First-principles data

1. methylated amorphous SiO₂ as a model for SiOCH, with 2.8 Si–CH₃ nm⁻² and 1.4 OH nm⁻², reaction O-H* + CoCp2 → O-Co(C5H5)* + CpH (CoCp2 = bis(cyclopentadienyl)cobalt) at a full inhibitor layer of acetic acid (bound by AcOH + OH* → C2H3O2* + H2O; 0.7 per nm²), 1.45 nm² cell: optB88-vdW//r2SCAN+rVV10 (remark: not checked against measurements; one patch of a glass that a learned potential made; the slab may have a lower form) adsorbed-product state energy with respect to the isolated reactants -0.01 eV, reaction energy from the separated reactants to the separated products 1.23 eV
2. amorphous InGaZnO₄ cooled from the melt at 270 K/ps, O atom (bonded to 3 In and 2 Zn; 3.64 Å from the defect) at interstitial H (charge +1; as a hydroxyl; nearest metals Zn at 2.4 Å, Zn at 2.5 Å, Ga at 2.6 Å, In at 2.8 Å and Zn at 2.8 Å): r2SCAN (remark: such values missed their lab check; a learned potential made the glass; includes a lasting rearrangement of the glass) ¹⁷O quadrupolar coupling constant C_Q 1.72 MHz, quadrupolar asymmetry parameter ηQ 0.66
3. reaction Ru(cymene)(tmm)(g) + 14 NH3(g) → Ru(s) + 14 HCN(g) + 24 H2(g), cymene: p-cymene, tmm: trimethylenemethane: ωB97M(2) with measured sublimation enthalpies (remark: the same calculation in ωB97M-V missed its lab check) enthalpy change of the reaction at 298 K 25.30 eV